{"compound": "Ti3TeI4Br3", "space_group": "P3m1", "method": "r2SCAN+U+rVV10 shifted to the HSE06 gap", "computed onset above band gap [eV]": 0.24, "onset of direct absorption at 10 per μm [eV]": 2.69, "direct absorption at 589 nm [per μm]": 0.00, "efficiency of an ideal solar cell 0.5 μm thick by direct absorption [%]": 16.2}